Computed values

Crystal & Case & Theory & Remark & ΔE$_{TS}$ relative to the clean surface (gas-phase reference for both) [eV] \\
\hline
the reaction N2H4* → NH2NH* + H* on Ir(211) precovered with 1.6 acac per nm² & 1.82 nm² cell, acac: acetylacetonate & rev-vdW-DF2 & this method missed its lab check on clean surfaces' barriers; the layer has a lower arrangement that the search missed; the layer rearranges into a lower form than its reference; the search may have missed a lower arrangement of the layer; the clean surface's cell may differ in width & 0.06 \\
NH$_3$* → NH$_2$* + H*, Ru(10$\bar{1}$5), 2.4 Me-amd nm⁻² precoverage & 1.69 nm² cell, Me-amd: N,N'-dimethylacetamidinate & optB88-vdW//rev-vdW-DF2 & the same calculation in rev-vdW-DF2 missed its lab check on clean surfaces' barriers; the clean surface's cell may differ in width & 0.68 \\